{"formula": "NiRh3Ir12", "sg": "P4/mmm", "xc": "r2SCAN", "states at Fermi level with spin-orbit coupling [per eV per atom]": 0.97, "cohesive energy with spin-orbit coupling [eV/atom]": 6.06}
{"formula": "ZrNbNiP", "sg": "P21/m", "xc": "r2SCAN", "nearest neighbours (Ni–P) [Å]": 2.25, "nearest neighbours (Nb–P) [Å]": 2.58, "nearest neighbours (Zr–Ni) [Å]": 2.70}
{"formula": "Zn9Co2Ca", "sg": "No. 141", "xc": "r2SCAN", "mean Bader basin volume (Ca) [Å³]": 14.1, "mean Bader basin volume (Co) [Å³]": 14.2, "mean Bader basin volume (Zn) [Å³]": 15.2}
{"formula": "Ga2IrRhFe2Ti2", "sg": "No. 115", "xc": "r2SCAN", "resistivity times mean free path along worst axis [×10⁻¹⁶ Ω m²]": 873}